Computed values

r2SCAN gives a Ga atom (bonded to 4 O; 3.07 Å from the defect) (the higher in shift of 2 such) at an O vacancy (charge +2; the missing O was bonded to 1 Ga and 2 Zn; nearest metals Zn at 2.3 Å, Zn at 2.4 Å, Zn at 2.9 Å, Ga at 3.0 Å and Ga at 3.1 Å) in amorphous InGaZnO_x (In/Ga/Zn molar ratio 1/3/6) (remark: not checked against measurements; a learned potential made the glass; includes a lasting rearrangement of the glass; without the cell's charged background, about 0.2 eV higher per unit of positive charge; with the core hole its sign may differ) a ΔEB(Ga 1s, initial state) with respect to the pristine-film Ga average of 0.34 eV and a ΔEB(Ga 1s, initial state) with respect to the same site in the defect-free cell of 0.12 eV.
r2SCAN gives a Ga atom (bonded to 4 O; 2.60 Å from the defect) at interstitial H (charge -1; as a hydroxyl; nearest metals In at 2.5 Å, Ga at 2.6 Å, In at 2.6 Å, In at 2.7 Å and In at 3.3 Å) in a-In-Ga-O (cation ratio In:Ga = 2:1) (remark: not checked against measurements; a learned potential made the glass; metals trap two of the electrons, and in HSE06 such forms are almost never as stable as charge +1; without the cell's charged background, about 0.2 eV higher per unit of positive charge; with the core hole its sign may differ) a ΔEB(Ga 1s, initial state) with respect to the pristine-film Ga average of -0.07 eV and a ΔEB(Ga 1s, initial state) with respect to the same site in the defect-free cell of -0.13 eV.
r2SCAN gives a Ga atom (bonded to 5 O; to 6 O without the defect; 2.43 Å from the defect) at an O vacancy with two H 2.7 and 4.2 Å away (charge +2; as one H on metal and a hydroxyl; the missing O was bonded to 3 Ga; the metals nearest to the vacant site are Ga at 2.0 Å, Ga at 2.1 Å, Ga at 2.4 Å, Ga at 2.8 Å and Ga at 3.4 Å) in a-Ga-Zn-O (cation ratio Ga:Zn = 5:1) (remark: not checked against measurements; a learned potential made the glass; without the cell's charged background, about 0.2 eV higher per unit of positive charge; with the core hole its sign may differ) a ΔEB(Ga 1s, initial state) with respect to the pristine-film Ga average of -0.43 eV and a ΔEB(Ga 1s, initial state) with respect to the same site in the defect-free cell of 0.16 eV.
r2SCAN predicts that a Ga atom (bonded to 4 O and 1 H; to 6 O without the defect; 1.74 Å from the defect) at an O vacancy with one H 3.6 Å away (charge -1; as H on metal; the missing O was bonded to 2 In, 1 Ga and 1 Zn; the metals nearest to the vacant site are Zn at 1.8 Å, In at 1.8 Å, Zn at 2.5 Å, In at 2.7 Å and In at 3.5 Å) in amorphous InGaZnO_x (In/Ga/Zn molar ratio 4/1/1) (remark: not checked against measurements; a learned potential made the glass; it may ionize in a larger cell; metals trap two of the electrons, and in HSE06 such forms are almost never as stable as charge +1; without the cell's charged background, about 0.2 eV higher per unit of positive charge; with the core hole its sign may differ) has a ΔEB(Ga 1s, initial state) with respect to the pristine-film Ga average of -0.07 eV and a ΔEB(Ga 1s, initial state) with respect to the same site in the defect-free cell of 0.07 eV.
r2SCAN gives a Ga atom (neighbours O at 1.83, 1.85 and 1.95 Å; H at 1.52 Å; nearest metal Ga at 2.72 Å; 1.52 Å from the defect) at an O vacancy holding one H (charge -1; as H on metal; the missing O was bonded to 3 Ga; nearest metals Ga at 1.6 Å, Ga at 1.7 Å, Ga at 2.2 Å, Zn at 3.3 Å and Ga at 3.5 Å) in a-Ga-Zn-O (cation ratio Ga:Zn = 2:1) (remark: not checked against measurements; a learned potential made the glass; metals trap two of the electrons; without the cell's charged background, about 0.2 eV higher per unit of positive charge; with the core hole its sign may differ) a ΔEB(Ga 1s, initial state) with respect to the pristine-film Ga average of -0.36 eV and a ΔEB(Ga 1s, initial state) with respect to the same site in the defect-free cell of -0.78 eV.
r2SCAN predicts that a Ga atom (bonded to 4 O; 3.57 Å from the defect) at interstitial H (charge -1; as H on metal; nearest metals Ga at 1.8 Å, In at 2.0 Å, In at 2.7 Å, Ga at 3.2 Å and In at 3.4 Å) in amorphous In-Ga oxide (In:Ga = 1:2) (remark: not checked against measurements; a learned potential made the glass; usually not the lowest form at this charge; without the cell's charged background, about 0.2 eV higher per unit of positive charge; with the core hole its sign may differ) has a ΔEB(Ga 1s, initial state) with respect to the pristine-film Ga average of -0.11 eV and a ΔEB(Ga 1s, initial state) with respect to the same site in the defect-free cell of 0.00 eV.
r2SCAN gives a Ga atom (bonded to 4 O; 3.84 Å from the defect) at interstitial H (charge +1; as a hydroxyl; nearest metals Ga at 2.3 Å, Ga at 2.5 Å, Ga at 2.7 Å, In at 2.9 Å and In at 3.1 Å) in a-In-Ga-O (cation ratio In:Ga = 1:5) (remark: not checked against measurements; a learned potential made the glass; without the cell's charged background, about 0.2 eV higher per unit of positive charge; with the core hole its sign may differ) a ΔEB(Ga 1s, initial state) with respect to the pristine-film Ga average of 0.02 eV and a ΔEB(Ga 1s, initial state) with respect to the same site in the defect-free cell of -0.05 eV.
r2SCAN gives a Ga atom (bonded to 4 O; 3.99 Å from the defect) at an O vacancy holding two H (charge 0; as two H on metals; the missing O was bonded to 2 Ga and 1 Zn; nearest metals Ga at 1.8 Å, Ga at 2.1 Å, Zn at 2.1 Å, Ga at 3.5 Å and Zn at 3.7 Å) in amorphous Ga-Zn oxide (Ga:Zn = 1:1) (remark: not checked against measurements; a learned potential made the glass; with the core hole its sign may differ) a ΔEB(Ga 1s, initial state) with respect to the pristine-film Ga average of 0.10 eV and a ΔEB(Ga 1s, initial state) with respect to the same site in the defect-free cell of 0.05 eV.
r2SCAN predicts that a Ga atom (bonded to 5 O; 3.01 Å from the defect) at an O vacancy (charge +2; the missing O was bonded to 3 Ga and 1 Zn; nearest metals Ga at 2.1 Å, Ga at 2.3 Å, Ga at 2.3 Å, Zn at 2.4 Å and Ga at 3.0 Å) in amorphous InGaZnO_x (In/Ga/Zn molar ratio 1/3/2) (remark: not checked against measurements; a learned potential made the glass; without the cell's charged background, about 0.2 eV higher per unit of positive charge; with the core hole its sign may differ) has a ΔEB(Ga 1s, initial state) with respect to the pristine-film Ga average of 0.31 eV and a ΔEB(Ga 1s, initial state) with respect to the same site in the defect-free cell of 0.20 eV.
r2SCAN predicts that a Ga atom (bonded to 4 O; 3.68 Å from the defect) at an O vacancy holding two H (charge 0; as two H on metals; the missing O was bonded to 1 In and 3 Zn; nearest metals Zn at 1.8 Å, In at 1.9 Å, Zn at 2.0 Å, Zn at 3.2 Å and Zn at 3.2 Å) in low-density a-InGaZnO4 (ρ = 4.75 g/cm³) (remark: not checked against measurements; a learned potential made the glass; includes a lasting rearrangement of the glass; with the core hole its sign may differ) has a ΔEB(Ga 1s, initial state) with respect to the pristine-film Ga average of -0.04 eV and a ΔEB(Ga 1s, initial state) with respect to the same site in the defect-free cell of -0.12 eV.
r2SCAN predicts that a Ga atom (bonded to 4 O; 3.72 Å from the defect) at interstitial H (charge -1; as a hydroxyl; nearest metals Ga at 2.4 Å, Ga at 2.4 Å, Ga at 2.9 Å, Ga at 3.3 Å and Ga at 3.4 Å) in amorphous Ga2O3 (remark: not checked against measurements; a learned potential made the glass; metals trap two of the electrons; includes a lasting rearrangement of the glass; without the cell's charged background, about 0.2 eV higher per unit of positive charge; with the core hole its sign may differ) has a ΔEB(Ga 1s, initial state) with respect to the pristine-film Ga average of -0.23 eV and a ΔEB(Ga 1s, initial state) with respect to the same site in the defect-free cell of -0.44 eV.
r2SCAN gives a Ga atom (bonded to 4 O; to 5 O without the defect; 2.23 Å from the defect) at interstitial H (charge -1; as a hydroxyl; nearest metals Ga at 2.2 Å, Ga at 2.7 Å, Ga at 2.7 Å, Ga at 2.8 Å and In at 3.0 Å) in amorphous InGaZnO_x (In/Ga/Zn molar ratio 1/4/1) (remark: not checked against measurements; a learned potential made the glass; metals trap two of the electrons, and in HSE06 such forms are almost never as stable as charge +1; includes a lasting rearrangement of the glass; without the cell's charged background, about 0.2 eV higher per unit of positive charge; with the core hole its sign may differ) a ΔEB(Ga 1s, initial state) with respect to the pristine-film Ga average of -0.04 eV and a ΔEB(Ga 1s, initial state) with respect to the same site in the defect-free cell of -0.08 eV.
r2SCAN gives a Ga atom (bonded to 4 O; 3.49 Å from the defect) at an O vacancy holding one H (charge +1; as H on metal; the missing O was bonded to 3 In; nearest metals In at 2.0 Å, In at 2.5 Å, In at 3.2 Å, In at 3.3 Å and Ga at 3.5 Å) in amorphous InGaZnO_x (In/Ga/Zn molar ratio 3/2/1) (remark: not checked against measurements; a learned potential made the glass; without the cell's charged background, about 0.2 eV higher per unit of positive charge; with the core hole its sign may differ) a ΔEB(Ga 1s, initial state) with respect to the pristine-film Ga average of 0.14 eV and a ΔEB(Ga 1s, initial state) with respect to the same site in the defect-free cell of 0.08 eV.
r2SCAN predicts that a Ga atom (bonded to 5 O; 4.00 Å from the defect) at an O vacancy with one H 2.4 Å away (charge -1; as H on metal; the missing O was bonded to 3 Ga; the metals nearest to the vacant site are Ga at 1.4 Å, Zn at 2.0 Å, Ga at 2.3 Å, Zn at 3.0 Å and Ga at 3.2 Å) in amorphous InGaZnO_x (In/Ga/Zn molar ratio 1/2/1) (remark: not checked against measurements; a learned potential made the glass; metals trap two of the electrons, and in HSE06 such forms are almost never as stable as charge +1; without the cell's charged background, about 0.2 eV higher per unit of positive charge; with the core hole its sign may differ) has a ΔEB(Ga 1s, initial state) with respect to the pristine-film Ga average of 0.19 eV and a ΔEB(Ga 1s, initial state) with respect to the same site in the defect-free cell of 0.36 eV.
r2SCAN gives a Ga atom (bonded to 4 O; 3.70 Å from the defect) at interstitial H (charge +1; as a hydroxyl; nearest metals In at 2.7 Å, In at 2.7 Å, In at 2.8 Å, Ga at 3.0 Å and Ga at 3.4 Å) in amorphous In-Ga oxide (In:Ga = 1:1) (remark: not checked against measurements; a learned potential made the glass; without the cell's charged background, about 0.2 eV higher per unit of positive charge; with the core hole its sign may differ) a ΔEB(Ga 1s, initial state) with respect to the pristine-film Ga average of 0.04 eV and a ΔEB(Ga 1s, initial state) with respect to the same site in the defect-free cell of 0.05 eV.
r2SCAN gives a Ga atom (with a share of the trapped electrons; neighbours O at 1.84, 1.88 and 2.14 Å; nearest metal Ga at 2.56 Å; 1.49 Å from the defect) at an O vacancy holding one H (charge -1; as H on metal; the missing O was bonded to 3 Ga; nearest metals Ga at 1.5 Å, Ga at 1.9 Å, Ga at 2.0 Å, Zn at 2.5 Å and Zn at 3.4 Å) in amorphous Ga-Zn oxide (Ga:Zn = 1:2) (remark: not checked against measurements; a learned potential made the glass; it may ionize in a larger cell; metals trap two of the electrons, and in HSE06 such forms are almost never as stable as charge +1; without the cell's charged background, about 0.2 eV higher per unit of positive charge; with the core hole its sign may differ) a ΔEB(Ga 1s, initial state) with respect to the pristine-film Ga average of -0.48 eV and a ΔEB(Ga 1s, initial state) with respect to the same site in the defect-free cell of -0.23 eV.
r2SCAN gives a Ga atom (neighbours O at 1.91, 1.92 and 2.04 Å; H at 1.53 Å; nearest metal Ga at 3.15 Å; 1.53 Å from the defect) at an O vacancy with one H 2.5 Å away (charge -1; as H on metal; the missing O was bonded to 2 Ga and 1 Zn; the metals nearest to the vacant site are Ga at 1.4 Å, Zn at 1.6 Å, Ga at 2.9 Å, Ga at 3.4 Å and Zn at 3.4 Å) in amorphous In-Ga-Zn oxide (In:Ga:Zn = 2:3:1) (remark: not checked against measurements; a learned potential made the glass; metals trap two of the electrons, and in HSE06 such forms are almost never as stable as charge +1; without the cell's charged background, about 0.2 eV higher per unit of positive charge; with the core hole its sign may differ) a ΔEB(Ga 1s, initial state) with respect to the pristine-film Ga average of 0.37 eV and a ΔEB(Ga 1s, initial state) with respect to the same site in the defect-free cell of -0.04 eV.
r2SCAN predicts that a Ga atom (bonded to 4 O; 1.50 Å from the defect) at an O vacancy (charge 0; the missing O was bonded to 2 Ga and 1 Zn; nearest metals Ga at 1.5 Å, Ga at 1.7 Å, Zn at 2.1 Å, Ga at 3.2 Å and In at 3.5 Å) in amorphous InGaZnO_x (In/Ga/Zn molar ratio 10/1/1) (remark: not checked against measurements; a learned potential made the glass; it may ionize in a larger cell; with the core hole its sign may differ) has a ΔEB(Ga 1s, initial state) with respect to the pristine-film Ga average of -0.05 eV and a ΔEB(Ga 1s, initial state) with respect to the same site in the defect-free cell of 0.23 eV.
r2SCAN gives a Ga atom (with a share of the trapped electrons; neighbours O at 1.88, 1.89 and 1.97 Å; nearest metal Zn at 2.38 Å; 4.63 Å from the defect) at an O vacancy holding one H (charge -1; as H on metal; the missing O was bonded to 1 Ga and 3 Zn; nearest metals Ga at 1.7 Å, Zn at 1.8 Å, Zn at 2.3 Å, Zn at 2.6 Å and Zn at 3.1 Å) in amorphous Ga-Zn oxide (Ga:Zn = 1:5) (remark: not checked against measurements; a learned potential made the glass; it may ionize in a larger cell; metals trap two of the electrons, and in HSE06 such forms are almost never as stable as charge +1; without the cell's charged background, about 0.2 eV higher per unit of positive charge; with the core hole its sign may differ) a ΔEB(Ga 1s, initial state) with respect to the pristine-film Ga average of -0.43 eV and a ΔEB(Ga 1s, initial state) with respect to the same site in the defect-free cell of -0.58 eV.
r2SCAN gives a Ga atom (bonded to 4 O; 3.28 Å from the defect) at interstitial H (charge -1; as a hydroxyl; nearest metals Zn at 2.3 Å, Zn at 2.5 Å, Zn at 2.5 Å, Zn at 2.6 Å and Ga at 2.9 Å) in amorphous InGaZnO_x (In/Ga/Zn molar ratio 1/1/4) (remark: not checked against measurements; a learned potential made the glass; it may ionize in a larger cell; metals trap two of the electrons, and in HSE06 such forms are almost never as stable as charge +1; includes a lasting rearrangement of the glass; without the cell's charged background, about 0.2 eV higher per unit of positive charge; with the core hole its sign may differ) a ΔEB(Ga 1s, initial state) with respect to the pristine-film Ga average of -0.38 eV and a ΔEB(Ga 1s, initial state) with respect to the same site in the defect-free cell of -0.06 eV.
r2SCAN gives a Ga atom (bonded to 5 O; 3.74 Å from the defect) at an O vacancy with one H 3.6 Å away (charge -1; as H on metal; the missing O was bonded to 3 In; the metals nearest to the vacant site are Ga at 1.7 Å, In at 1.7 Å, In at 2.3 Å, In at 3.1 Å and In at 3.1 Å) in amorphous In-Ga-Zn oxide (In:Ga:Zn = 3:1:1) (remark: not checked against measurements; a learned potential made the glass; it may ionize in a larger cell; metals trap two of the electrons, and in HSE06 such forms are almost never as stable as charge +1; without the cell's charged background, about 0.2 eV higher per unit of positive charge; with the core hole its sign may differ) a ΔEB(Ga 1s, initial state) with respect to the pristine-film Ga average of -0.18 eV and a ΔEB(Ga 1s, initial state) with respect to the same site in the defect-free cell of -0.01 eV.
r2SCAN gives a Ga atom (bonded to 4 O; 3.99 Å from the defect) at an O vacancy holding two H (charge +2; as one H on metal and a hydroxyl; the missing O was bonded to 2 In and 2 Zn; nearest metals In at 2.1 Å, In at 2.2 Å, Zn at 2.6 Å, Zn at 3.1 Å and Zn at 3.2 Å) in amorphous InGaZnO_x (In/Ga/Zn molar ratio 2/1/3) (remark: not checked against measurements; a learned potential made the glass; without the cell's charged background, about 0.2 eV higher per unit of positive charge; with the core hole its sign may differ) a ΔEB(Ga 1s, initial state) with respect to the pristine-film Ga average of 0.28 eV and a ΔEB(Ga 1s, initial state) with respect to the same site in the defect-free cell of -0.02 eV.